Q: What does hybrid DFT (HSE06) give for neutral antisite In on the Ti sublattice (In_Ti) in Hf₂TiInN (space group P4/mmm) (30-site supercell) (remark: doubtful)?
A: The net magnetic moment of the simulation cell (spin only) is 3 μ_B and the largest atomic spin magnetic moment is 0.540 μ_B.